First-principles data

Mn4HgO8 in C2/m; RPBE; largest atomic spin magnetic moment 2.719 Bohr magnetons